Simulation summary

1. Eu7H12Br2 [P-6]: DFT (r2SCAN) electron density-of-states effective mass 4.3 m_0, NC (300 K) 2.2e+20 cm⁻³, spacing of the two lowest conduction bands in the spin channel of the CBM 0.02 eV, opposite-spin CB edge relative to the overall CB minimum 0.62 eV, valence band DOS mass 45 m_0, effective density of states for holes at T = 300 K 7.5e+21 cm⁻³
2. BiCdSe2Br [Pnma]: r2SCAN+rVV10 electron density-of-states effective mass 0.66 m_0, NC (300 K) 1.3e+19 cm⁻³, energy separation to the next conduction band 0.00 eV, effective mass of holes 1.8 m_0, valence band DOS mass 2.7 m_0, effective density of states for holes at T = 300 K 1.1e+20 cm⁻³
3. Er3CrS6 [Pnnm]: DFT (r2SCAN) electron density-of-states effective mass 0.30 m_0, NC (300 K) 4e+18 cm⁻³, spacing of the two lowest conduction bands in the spin channel of the CBM 0.24 eV, opposite-spin CB edge relative to the overall CB minimum 0.38 eV, effective mass of holes 0.84 m_0, valence band DOS mass 0.72 m_0
4. LiCaOCl [P63mc]: DFT (r2SCAN) electron density-of-states effective mass 0.47 m_0, NC (300 K) 8e+18 cm⁻³, energy separation to the next conduction band 0.98 eV, effective mass of holes 8.3 m_0, valence band DOS mass 21 m_0, effective density of states for holes at T = 300 K 2.5e+21 cm⁻³
5. C10H10Br4I2N2O2U [P-1]: r2SCAN+rVV10 electron density-of-states effective mass 28 m_0, NC (300 K) 3.7e+21 cm⁻³, energy separation to the next conduction band 0.10 eV, effective mass of holes 12 m_0, valence band DOS mass 11 m_0, effective density of states for holes at T = 300 K 8.9e+20 cm⁻³
6. MnH2F6 [C2/c]: r2SCAN+U+rVV10 electron density-of-states effective mass 14 m_0, NC (300 K) 1.3e+21 cm⁻³, spacing of the two lowest conduction bands in the spin channel of the CBM 0.01 eV, opposite-spin CB edge relative to the overall CB minimum 1.07 eV, effective mass of holes 13 m_0, valence band DOS mass 9.9 m_0
7. C8H18N4O5 [C2]: r2SCAN+rVV10 electron density-of-states effective mass 1.9 m_0, NC (300 K) 6.5e+19 cm⁻³, energy separation to the next conduction band 0.12 eV, effective mass of holes 10 m_0, valence band DOS mass 12 m_0, effective density of states for holes at T = 300 K 1e+21 cm⁻³
8. CrTaMoO6 [C2/c]: r2SCAN+U electron density-of-states effective mass 3.7 m_0, NC (300 K) 1.8e+20 cm⁻³, spacing of the two lowest conduction bands in the spin channel of the CBM 0.21 eV, opposite-spin CB edge relative to the overall CB minimum 0.82 eV, effective mass of holes 2.3 m_0, valence band DOS mass 3.0 m_0